First-principles data

At the PBEsol level, vacancy-mediated nickel diffusion on the calcium sublattice in cubic calcium fluoride (path: the lowest for long-range travel, charge -2) (remark: not checked against measurements) shows a migration energy barrier of 1.42 eV.
At the RPBE on r²SCAN geometries level, germanium diffusing by the vacancy mechanism in ruthenium monosilicide (#221) (replacing ruthenium, with a ruthenium-site vacancy as its partner) (remark: not checked against measurements; an upper bound; activation energies built on it missed their lab check) shows a migration barrier in all three dimensions of 2.79 eV and a highest saddle-point energy for solute jumps, relative to the most stable solute–vacancy pair of 0.66 eV.
According to r²SCAN, tin diffusing by the vacancy mechanism in rhodium aluminide (#221) (initial configuration Sn on Rh site plus V(Rh), ground-state pair has Sn shifted to the Al site) (remark: not checked against measurements; an upper bound; activation energies built on it missed their lab check) has a migration barrier in all three dimensions of 3.74 eV and a highest saddle-point energy for solute jumps, relative to the most stable solute–vacancy pair of 1.24 eV.
According to r²SCAN, diffusion of the pair of substitutional Ni and a vacancy on Al sites along the (112)[1-10] symmetric tilt grain boundary in θ-CuAl2 (remark: not checked against measurements; the defect's lowest form includes an antisite, and might come apart; a path might leave an antisite behind; a lower path may exist) has a migration barrier along [1-10] of 1.62 eV, a migration barrier along [11-1] of 1.62 eV, a migration barrier along the easiest direction, referenced to bulk of 0.75 eV and a migration barrier in the easiest direction minus the bulk's, plus the segregation energy of -1.37 eV.